{"formula": "MnFeSnSe₃", "sg": "Cmcm", "xc": "r2SCAN+rVV10", "maximum on-site magnetic moment [μ_B]": 4.28, "magnetisation μ_0M [T]": 0.09, "abs(P(E_F)) [%]": 100, "E(lowest non-FM order) − E(FM) [meV per magnetic atom]": -183}
{"formula": "Sr₂CaH₆", "sg": "Pnma", "xc": "Slack's formula on r2SCAN's elastic constants", "phonon thermal conductivity at T = 300 K (Slack model) [W/(m K)]": 2.3}
{"formula": "Bi₄O₄Se₃", "sg": "I4mm", "xc": "r2SCAN+D4", "ΔH_f [eV/atom]": -0.6}
{"formula": "KCd₂MnO₄(OH)₄", "sg": "P1̄", "xc": "r2SCAN meta-GGA", "crystallographic density D_x [g/cc]": 3.63, "cohesion energy [eV/atom]": 3.68}
{"formula": "CuAu-ordered Ga2SbAs", "sg": "P-4m2", "xc": "r2SCAN+rVV10", "compression modulus [GPa]": 64}
{"formula": "CrTiF₈", "sg": "I4₁/a", "xc": "r2SCAN+U+rVV10", "crystallographic density D_x [g/cc]": 3.42, "signed distance to the hull of all other phases (positive above) [meV per atom]": 5}
{"formula": "NbCo3P2", "sg": "Ama2", "xc": "r2SCAN+rVV10", "maximum on-site magnetic moment [μ_B]": 1.64, "magnetisation μ_0M [T]": 0.39, "abs(P(E_F)) [%]": 98, "E(lowest non-FM order) − E(FM) [meV per magnetic atom]": 19}
{"formula": "Ir2WO6", "sg": "P42/mnm", "xc": "HSE06 hybrid DFT", "cell volume per atom [Å^3/atom]": 11}
{"formula": "Cu₂RhTiO₆", "sg": "Ibca", "xc": "r2SCAN meta-GGA", "cell volume per atom [Å^3/atom]": 10}
{"formula": "LiBr", "sg": "P6₃/mmc", "xc": "r2SCAN+rVV10", "crystallographic density D_x [g/cc]": 3.59, "signed distance to the hull of all other phases (positive above) [meV per atom]": 10, "cohesion energy [eV/atom]": 3.28, "expt.": "LiBr (Fm-3m): density 3464 kg/m³ (298 K), cohesive energy 622.48 kJ/mol (298 K)"}
{"formula": "Sr₂Ga₂SiO₇", "sg": "P2₁", "xc": "r2SCAN meta-GGA", "shear modulus of elasticity [GPa]": 48, "elastic modulus [GPa]": 124}
{"formula": "Al₂BiSb", "sg": "P4̄m2", "xc": "r2SCAN+rVV10", "computed band-gap energy [eV]": 1.0}
{"formula": "Fe₂AlSn", "sg": "Pmn2₁", "xc": "r2SCAN meta-GGA", "cell volume per atom [Å^3/atom]": 15}
{"formula": "Zr₂SnO₅", "sg": "P2₁/m", "xc": "r2SCAN+rVV10", "crystallographic density D_x [g/cc]": 5.47, "signed distance to the hull of all other phases (positive above) [meV per atom]": 197, "cohesion energy [eV/atom]": 6.73}
{"formula": "FeNi₂Ge₂", "sg": "Cm", "case": "double counting: fixed, bands: r2scan, kelvin: 600", "xc": "r2SCAN+DMFT at 600 K with a fixed double counting, paramagnetic", "band gap of the paramagnetic state from DMFT [eV]": 0.0, "largest long-time local moment (z component, paramagnetic DMFT) [μ_B]": 1.16, "largest unscreened (instantaneous) local moment along one axis within DMFT [μ_B]": 2.05}
{"formula": "ZnInGeN₃", "sg": "P2₁", "xc": "r2SCAN meta-GGA", "ΔH_f [eV/atom]": -0.2}
{"formula": "Cu₂Ga₅O₂N", "sg": "P2/m", "case": "without spin polarization", "xc": "r2SCAN meta-GGA", "crystallographic density D_x [g/cc]": 6.10, "cohesion energy [eV/atom]": 4.05, "density of states at the Fermi energy [per eV per atom]": 0.113}
{"formula": "BaMgSn2Se6", "sg": "C2/c", "xc": "r2SCAN+rVV10", "computed band-gap energy [eV]": 1.4}
{"formula": "V₂SiO₆", "sg": "C2/c", "xc": "r2SCAN+U", "cell volume per atom [Å^3/atom]": 15}
{"formula": "TiMoAl₂", "sg": "Immm", "xc": "r2SCAN meta-GGA", "net spin moment [Bohr magnetons per atom]": 0.0}
{"formula": "SnS6", "sg": "P-1", "case": "(001) surface", "xc": "r2SCAN+rVV10", "surface energy per unit area [J/m^2]": 0.1}
{"formula": "Li11Nb12O36", "sg": "P1", "xc": "r2SCAN meta-GGA", "shear modulus of elasticity [GPa]": 66, "elastic modulus [GPa]": 164}
{"formula": "Co₃Ge", "sg": "Fm3̄m", "xc": "r2SCAN meta-GGA", "compression modulus [GPa]": 199}
{"formula": "Fe₂MoO₆", "sg": "Cm", "xc": "r2SCAN+U", "maximum on-site magnetic moment [μ_B]": 3.85, "magnetisation μ_0M [T]": 0.00, "E(lowest non-FM order) − E(FM) [meV per magnetic atom]": -196}
{"formula": "Fe₂Al₂Ge(105) slab", "sg": "I4/mmm", "xc": "r2SCAN meta-GGA", "vacuum work function [eV]": 4.5}
{"formula": "CuTe2Cl", "sg": "Pcca", "xc": "optB86b-vdW", "crystallographic density D_x [g/cc]": 5.57}
{"formula": "TeF4", "sg": "P212121", "xc": "HSE06 hybrid DFT", "computed minimum direct band gap [eV]": 5.88}
{"formula": "BaClF₅", "sg": "I4/mcm", "xc": "diffusion Monte Carlo on cohesion (with LDA's fixed nodes)", "DMC cohesive energy [eV/atom]": 2.90}
{"formula": "Cs₂Se₂O₇", "sg": "P1", "case": "gap: HSE06, wavelength: 589, thickness: 500", "xc": "an independent-particle absorption spectrum (r2SCAN, shifted to HSE06's gap)", "computed blueshift of the optical absorption onset from the electronic band gap [eV]": 0.68, "589 nm refractive index": 1.63, "optical anisotropy Δn (589 nm)": 0.016}
{"formula": "Mg5Te4S", "sg": "P21/m", "xc": "r2SCAN+rVV10", "cell volume per atom [Å^3/atom]": 24}
{"formula": "Ag₃Tc₄O₁₆", "sg": "P4̄", "xc": "r2SCAN meta-GGA", "remark": "the magnetic order is undecided", "maximum on-site magnetic moment [μ_B]": 0.19, "magnetisation μ_0M [T]": 0.04, "abs(P(E_F)) [%]": 95, "E(lowest non-FM order) − E(FM) [meV per magnetic atom]": 2}
{"formula": "ordered CrSeI₀.₅Br₀.₅", "sg": "Pm", "xc": "r2SCAN+rVV10", "remark": "the magnetic order is undecided", "net spin moment [Bohr magnetons per atom]": 1.0}